β-HgS (space group F-43m, #216) was studied in PET-MAD-S 1.6 (machine-learned potential) (remark: doubtful: it includes the strain energy of another functional's geometry), where its relative energy E_rel (reference: P3221 structure) equals 37.60 meV per atom.